Sc5Au2Sb (space group I4/mcm)
functional: r²SCAN
magnetic moment per atom: 0.00 μB per atom

SrCuBi (space group P63/mmc)
functional: r²SCAN
magnetic moment per atom: 0.00 μB per atom

KNaTeO3 (space group P-3)
functional: r²SCAN
magnetic moment per atom: 0.00 μB per atom

Sc<sub>3</sub>GaO<sub>6</sub> (space group #148)
functional: HSE06
magnetic moment per atom: 0.00 μB per atom

CsI2In (space group #11)
functional: r2SCAN+rVV10
magnetic moment per atom: 0.00 μB per atom

SrTiTeO<sub>6</sub> (space group #163)
functional: r²SCAN
magnetic moment per atom: 0.00 μB per atom

PdCu<sub>5</sub> (space group #65)
functional: r²SCAN
magnetic moment per atom: 0.00 μB per atom

SrZnSb<sub>2</sub> (space group #62)
functional: r²SCAN
magnetic moment per atom: 0.00 μB per atom

BaTe<sub>3</sub> (space group #113)
functional: HSE06
magnetic moment per atom: 0.00 μB per atom

V<sub>9</sub>Fe<sub>3</sub>Ga<sub>4</sub> (space group #215)
functional: r²SCAN
magnetic moment per atom: 0.56 μB per atom

Sr<sub>7</sub>CdMn<sub>4</sub>Sb<sub>4</sub>O<sub>24</sub> (space group #1)
functional: HSE06
remark: the magnetic order is undecided
magnetic moment per atom: 0.40 μB per atom

MgHf<sub>2</sub>N<sub>3</sub> (space group #164)
functional: r²SCAN
magnetic moment per atom: 0.00 μB per atom

Co<sub>3</sub>Ni (space group #194)
functional: r²SCAN
magnetic moment per atom: 1.51 μB per atom

Zr<sub>3</sub>MoC<sub>4</sub> (space group #221)
functional: r²SCAN
magnetic moment per atom: 0.00 μB per atom

CuZn<sub>2</sub>GaTe<sub>4</sub> (space group #121)
functional: HSE06+D3
magnetic moment per atom: 0.00 μB per atom

Mn<sub>3</sub>Al<sub>2</sub>Ge (space group #65)
functional: r²SCAN
magnetic moment per atom: 0.00 μB per atom